Simulation summary

DFT-r2SCAN gives Sn substituting for Ga in NbRhCoGa (F-43m) (1 in 8) a cell length a of 6.129 angstrom, a ⟨d⟩ from the doped site to its 8 NNs of 2.702 angstrom and a volumetric strain based on volume per atom of 1.432 %.

r2SCAN+D3(BJ) predicts that In7GaSe8 (Cm, monoclinic) has a mean interlayer distance of 8.392 angstrom.

B3PW91 gives neutral H_{i} in CsK2ScP2O8 (P-3m1, trigonal) (28-atom cell) a calculated widest gap in the density of states around EF of 4.897 eV and a calculated gap between the highest occupied and lowest unoccupied levels of 0.000 eV.

DFT-PBEsol gives Al4PAs3 (I-42m, tetragonal) a calculated widest gap in the density of states around EF of 1.244 eV and a calculated gap between the highest occupied and lowest unoccupied levels of 1.244 eV.

N12 gives CdO(111) (Pm-3n, cubic) (5.4 Å film) a conduction band minimum below the vacuum level of 4.23 eV.

DFT-r2SCAN gives the (100) surface of Mg2AgAlS4 (I-42m) (8.5 Å film) an ionization potential of 6.48 eV.

DFT-PBEsol gives C substituting for O in NiTeO2 (R-3m) (1 in 16) (remark: doubtful) a substitution energy E_sub of 3.79 eV.

DFT (LDA) predicts that Ba2SnTe3 (P-3m1) has a calculated Eg of 1.31 eV.

r2SCAN+D3(BJ) gives a neutral N vacancy (site 6 of 6) in Sn3Ge2SiN8 (Cm) (28-atom cell) a calculated widest gap in the density of states around EF of 0.622 eV and a calculated gap between the highest occupied and lowest unoccupied levels of 0.000 eV.

DFT-r2SCAN predicts that the (110) surface of Nb3W4Mo (P4mm) (9.0 Å film) has a specific surface energy of 2.94 J/m².

BEEF-vdW predicts that BaScAs(101) (P4/nmm, tetragonal) (7.9 Å film) (remark: doubtful: it includes the strain energy of another functional's geometry) has a specific surface energy of 0.79 J/m².

HISS predicts that CoVO4 (Cmcm, orthorhombic) has a calculated direct band gap of 4.204 eV.

DFT-PBEsol gives a neutral Al vacancy (next to 5 Al, 5 Cu and 2 Zr) in ZrCu5Al7 (C2) (26-atom cell, from the pure elements) a defect formation enthalpy ΔHf of 1.49 eV.

DFT-HSE06 gives CaBi2O4(010) (Fdd2, orthorhombic) (6.0 Å film) (remark: doubtful: it includes the strain energy of another functional's geometry) a specific surface energy of 0.39 J/m².

r2SCANh gives neutral V_{Fr} in FrK2NbO4 (I-42m, tetragonal) (32-atom cell) a calculated widest gap in the density of states around EF of 4.769 eV, a calculated gap between the highest occupied and lowest unoccupied levels of 0.000 eV, a net spin magnetic moment per cell of 1 μB and a largest atomic spin magnetic moment of 0.101 μB.

DFT-HSE06 predicts that In5Ga2P7 (R3m, rhombohedral) has a calculated widest gap in the density of states around EF of 1.424 eV and a calculated gap between the highest occupied and lowest unoccupied levels of 1.424 eV.